WInO4 [Cmmm], +1% uniaxial deformation along [010] / HSE06 / calculated band gap: 0.00 eV
Ti4IrNi3 [R-3m] / PET-OMat-S (machine-learned potential) / elastic constant C44: 17.64 GPa / Poisson's ratio (Hill average): 0.419 / longitudinal speed of sound in a polycrystal: 4.992 km/s / transverse speed of sound in a polycrystal: 1.861 km/s / elastic Debye temperature: 261.3 K
ZnCu2O3 [Cmmm] / HISS / calculated band gap: 0.00 eV
Hf2FeIn [P4/mmm] / PBEsol / density of states within about 0.2 eV of the Fermi level: 0.953 states/eV per atom / mean Fermi velocity: 2.644 10⁵ m/s / largest spin moment on one atom: 0.000 μB
TiGeSe4O12 [P-1] / MACE-MPA-0 (machine-learned potential) / shear modulus (Hill average): 18.78 GPa / Young's modulus (Hill average): 44.96 GPa / Poisson's ratio (Hill average): 0.197 / longitudinal speed of sound in a polycrystal: 3.664 km/s / transverse speed of sound in a polycrystal: 2.250 km/s / elastic Debye temperature: 295.7 K
GeH3Br [Cmc21] / MACE-MPA-0+D3(BJ) (machine-learned potential) (remark: doubtful: it relaxed to a cell whose proportions differ from the given one's by over 8%) / lowest optical phonon at the zone centre (negative if imaginary): 48.29 cm⁻¹
Co2Rh3Al4 [Pmmm] / PBEsol / density: 6.207 g/cm³ / mean distance to the nearest neighbour: 2.467 Å / lattice constant a: 4.144 Å / lattice constant b: 4.181 Å / lattice constant c: 8.253 Å / mean distance from the Rh site to its 10 nearest neighbours: 2.547 Å
YPt2P2 [P4/nmm] / r2SCAN / density: 10.50 g/cm³ / mean distance to the nearest neighbour: 2.539 Å / lattice constant a: 4.286 Å / lattice constant c: 9.316 Å / mean distance from the Pt site to its first shell of neighbours: 2.426 Å
Ga2Al2B3N7 [R3m] / MACE-MPA-0 (machine-learned potential) / energy of formation: -0.73 eV per atom
NiPdSi2O8 [Imm2] / r2SCAN / density: 5.553 g/cm³ / mean distance to the nearest neighbour: 1.782 Å / lattice constant a: 6.039 Å / lattice constant b: 6.097 Å / lattice constant c: 5.674 Å / mean distance from the Si site to its 6 nearest neighbours: 1.791 Å
PdNi4Ag [F-43m] / MS-B86bl (remark: doubtful: a missing or small moment may come from starting with too little spin, or none) / density of states within about 0.2 eV of the Fermi level: 1.161 states/eV per atom
D1a WNi4, +3% equibiaxial strain in (110) / PBEsol / calculated band gap: 0.00 eV